| compound | symmetry | method | L* (CIELAB colour) | a* value | CIELAB b* | C* |
|---|---|---|---|---|---|---|
| orthorhombic Ga1 In2 Pd1 Pt2 Zr3 | No. 38 | DFT (r2SCAN) | 80 | -2 | 6 | 6 |
| orthorhombic As2 S1 Y3 | No. 71 | DFT (r2SCAN) | 58 | -1 | -6 | 6 |
| LaMg3Ni2 | C2/m | DFT (r2SCAN) | 83 | -1 | 0.00 | 1 |
| cubic Ru2 Y1 | No. 227 | DFT (r2SCAN) | 88 | 1 | 1 | 2 |
| tetragonal Au1 Mn1 Pd1 Zn1 | No. 119 | DFT (r2SCAN) | 78 | 4 | 6 | 7 |
| AuGaCl5 | C2/c | r2SCAN+rVV10 | 39 | 13 | 7 | 15 |
| Zr2Ir3Si | R-3m | DFT (r2SCAN) | 78 | -1 | 5 | 5 |
| SrCaLa2Co | P4/mmm | DFT (r2SCAN) | 78 | -1 | -1 | 1 |